Crystal  Symmetry  System  measured  Functional  Lattice constant a [Å]  Lattice constant b [Å]  Lattice constant c [Å]  Density [g/cm³]  Mean distance to the nearest neighbour [Å]  Shortest distance from N to its first shell of neighbours [Å]
N  Immm  at 3 GPa  N2 (solid, Pa-3) at ambient pressure: density 1.026 g/cm³ (solid, low temperature)  HSE06+D3  3.314  4.296  4.416  1.480  1.101  1.101